(11-20)-oriented CdZnO2 surface (#160), 5.1 Å film | PBE | calculated Eg^dir: 1.087 eV